| Compound | Case | Functional | Remark | Calculated energy gap change due to doping, between the band edges of host character [eV] |
|---|---|---|---|---|
| rhombohedral InGaZnO4 (R3m) with Lu substituting for 25% of the In (3.1×10²¹ dopants per cm³) | Ga and Zn on separate crystal planes, periodically arranged neutral dopants, cell fixed to the undoped r2SCAN one, spin-orbit interaction omitted | r²SCAN | the same calculation in HSE06 missed its lab check | 0.282 |
| Ge (Fd-3m) with Ga on 1.56% of the Ge sites (6.8×10²⁰ cm⁻³) | periodic array of neutral dopants, at the undoped r2SCAN lattice, no spin-orbit coupling, conduction band edge taken at L | LAK on r2SCAN geometries | the same calculation in HSE06 missed its lab check | -0.034 |
| Si3Ge (P-4m2) with C on 4.17% of the Si sites (1.5×10²¹ cm⁻³) | ordered alloy, periodic array of neutral dopants, site beside 4 Si, at the undoped r2SCAN lattice, site symmetry -42m, no spin-orbit coupling | HSE06 on r2SCAN geometries | this method missed its lab check; another form is close in energy, and other methods may prefer it | -0.051 |
| In2O3 (cubic, Ia-3) with 6.25% Ta occupancy of the In sublattice (1.9×10²¹ cm⁻³) | r2SCAN cell dimensions of the dopant-free crystal, periodic neutral dopants on 6-coordinate sites with O ligands, local point group 2, spin-orbit effects excluded | r²SCAN | the same calculation in HSE06 missed its lab check; another form is close in energy, and other methods may prefer it; its carriers just fill a band of the ordered array, and might be free in a random alloy | 0.170 |
| 0.781 at.% Ge-substituted Si (Fd-3m, impurity density 3.9×10²⁰ cm⁻³) | periodic dopants in charge state q = 0, undoped lattice parameters from r2SCAN, w/o SOC | TASK on r2SCAN geometries | the same calculation in HSE06 missed its lab check | -0.003 |
| hexagonal ZnO (P63mc) with Mo substituting for 2.78% of the Zn atoms (1.2×10²¹ cm⁻³) | neutral impurities periodically arranged on sites of 3m symmetry, undoped crystal's r2SCAN cell dimensions, no spin-orbit interaction | r²SCAN | the same calculation in HSE06 missed its lab check | -0.049 |
| Ga-doped InAs (F-43m, 6.25% of In sites substituted, 1.1×10²¹ cm⁻³) | neutral dopants in a periodic supercell, lattice constants fixed at the undoped r2SCAN+rVV10 values, without SOC | TASK on r2SCAN geometries | the same calculation in HSE06 missed its lab check | -0.054 |
| heavily Mg-doped GaN (P6₃mc) at a doping level of 9.2×10²⁰ cm⁻³ (2.08% of Ga replaced) | periodic dopants in charge state q = 0, undoped lattice parameters from r2SCAN, w/o SOC | HSE06 on r2SCAN geometries | this method missed its lab check | -0.022 |
| heavily tellurium-doped 3C-SiC (F-43m) with 1.56% carbon-site substitution (7.6×10²⁰ cm⁻³) | periodic dopants in charge state q = 0, undoped lattice parameters from r2SCAN, w/o SOC | TASK on r2SCAN geometries | the same calculation in HSE06 missed its lab check | -0.193 |
| InGaZnO4 (space group R3m) with 6.25% Al substitution on the In sublattice (7.7×10²⁰ cm⁻³) | Ga and Zn on separate crystal planes, periodically arranged neutral dopants, cell fixed to the undoped r2SCAN one, spin-orbit interaction omitted | r²SCAN | the same calculation in HSE06 missed its lab check | 0.005 |
| heavily doped InAs (F-43m) with 3.7% substitution of As by S ([S] = 6.6×10²⁰ cm⁻³) | neutral dopants in a periodic supercell, lattice constants fixed at the undoped r2SCAN+rVV10 values, without SOC | r²SCAN | the same calculation in HSE06 missed its lab check | -0.051 |
| heavily doped SiGe (F-43m) with 3.7% substitution of Si by Al ([Al] = 8.7×10²⁰ cm⁻³) | ordered alloy supercell, periodic charge-neutral doping, pristine r2SCAN lattice constants, SOC not included | r²SCAN | the same calculation in HSE06 missed its lab check | -0.066 |
| P-substituted 4H-SiC (P63mc, dopant concentration 3.8×10²⁰ cm⁻³, 0.781% of C positions) | neutral dopant in a periodic supercell, quasi-cubic site with 4 Si neighbors, undoped r2SCAN lattice parameters, 3m site symmetry, without SOC | r²SCAN | the same calculation in HSE06 missed its lab check; another form is close in energy, and other methods may prefer it | -0.039 |
| 3C-SiC:B (F-43m, [B] = 3.0×10²¹ cm⁻³, 6.25% of C sites) | periodic dopants in charge state q = 0, undoped lattice parameters from r2SCAN, w/o SOC | r²SCAN | the same calculation in HSE06 missed its lab check | -0.314 |
| P-doped SiGe (F-43m, 6.25% of Si sites substituted, 1.5×10²¹ cm⁻³) | ordered alloy supercell, periodic charge-neutral doping, pristine r2SCAN lattice constants, SOC not included | LAK on r2SCAN geometries | the same calculation in HSE06 missed its lab check | 0.007 |
| 1.85 at.% Si-substituted Ge (Fd-3m, impurity density 8.1×10²⁰ cm⁻³) | periodic charge-neutral doping, pristine r2SCAN lattice constants, SOC not included, using the L-valley conduction band edge | HSE06 on r2SCAN geometries | this method missed its lab check; the band edge that is followed isn't the host's outermost in this method | 0.016 |